Simulation summary

PBEsol run on tantalum niobium tungsten carbide Ta2NbWC2 (P3m1, no. 156) finished: density of states within about 0.2 eV of the Fermi energy = 0.320 states/eV per atom, shear modulus (VRH average) = 148.5 GPa, E_VRH = 377.8 GPa, elastic tensor component C11 = 498.8 GPa, elastic tensor component C12 = 162.4 GPa, elastic tensor component C13 = 164.3 GPa
HSE06 run on titanium gold nitride Ti3AuN (P63/mmc, no. 194) finished: density of states within about 0.2 eV of the Fermi energy = 0.528 states/eV per atom
LDA+SOC run on CdI2-type PdTe2, -1% uniaxial strain along [11-20] finished: density of states within about 0.2 eV of the Fermi energy = 0.515 states/eV per atom, average v_F = 5.887 10⁵ m/s
HSE06 run on In2Ga3P2Bi3 (R3m) finished: density of states within about 0.2 eV of the Fermi energy = 0.072 states/eV per atom
r2SCAN run on vanadium telluride V3Te2 (I4/mmm, no. 139) finished: density of states within about 0.2 eV of the Fermi energy = 0.740 states/eV per atom
r2SCAN+D3(BJ)-ATM run on C49 TiSi2 finished: density of states within about 0.2 eV of the Fermi energy = 0.245 states/eV per atom
SCAN run on Sc3Te2Se (P-3m1), -3% uniaxial strain along [0001] finished: density of states within about 0.2 eV of the Fermi energy = 0.704 states/eV per atom
PBEsol run on NbVAu2 (P4/mmm), +1.5% biaxial strain in the (110) plane finished: density of states within about 0.2 eV of the Fermi energy = 1.108 states/eV per atom, average v_F = 3.505 10⁵ m/s, total energy per atom referenced to zero strain = 7.223 meV per atom, mean in-plane stress σ_∥ (positive = tensile) = 4.678 GPa
HSE06 run on Zn3SiAl (P63mc, no. 186), on the lattice of Zn3GaAl (remark: doubtful: the k-mesh, or the interpolation on it, may be too coarse) finished: density of states within about 0.2 eV of the Fermi energy = 0.336 states/eV per atom
vdW-DF3-opt1 run on AgGa intermetallic (P-6m2, no. 187) finished: density of states within about 0.2 eV of the Fermi energy = 0.279 states/eV per atom, average v_F = 10.83 10⁵ m/s
r2SCAN run on IrNiSn4 intermetallic (P4/mmm, no. 123), on the lattice of CoNiSn4 finished: density of states within about 0.2 eV of the Fermi energy = 0.252 states/eV per atom, intraband plasma frequency ω_p (isotropic average) = 5.159 eV, ab-plane unscreened plasma frequency = 5.350 eV, Drude plasma energy ħω_p along the c axis = 4.753 eV, ρ_0λ averaged over transport directions = 17.81 10⁻¹⁶ Ω m², ρλ figure of merit for basal-plane transport = 16.34 10⁻¹⁶ Ω m²
vdW-DF-cx run on Hf5Pd3 intermetallic (P4/mmm, no. 123), on the lattice of Hf5Ni3 finished: density of states within about 0.2 eV of the Fermi energy = 0.713 states/eV per atom